Computed values

## RuPd3Pt12 in P4/mmm
r²SCAN results
mean atoms-in-molecules (AIM) basin volume for Ru: 13.0 Å3
mean atoms-in-molecules (AIM) basin volume for Pd: 13.5 Å3
mean atoms-in-molecules (AIM) basin volume for Pt: 15.7 Å3

## Zr3Cu4 in I4/mmm
r²SCAN results
mean atoms-in-molecules (AIM) basin volume for Zr: 16.4 Å3
mean atoms-in-molecules (AIM) basin volume for Cu: 16.1 Å3

## triclinic C<sub>17</sub>H<sub>17</sub>FO<sub>2</sub> in P-1
r2SCAN+rVV10 results
mean atoms-in-molecules (AIM) basin volume for C: 9.2 Å3
mean atoms-in-molecules (AIM) basin volume for H: 6.5 Å3
mean atoms-in-molecules (AIM) basin volume for O: 18.4 Å3
mean atoms-in-molecules (AIM) basin volume for F: 15.0 Å3

## cubic Co1 Ir7 in Fm-3m
r²SCAN results
mean atoms-in-molecules (AIM) basin volume for Co: 9.3 Å3
mean atoms-in-molecules (AIM) basin volume for Ir: 14.6 Å3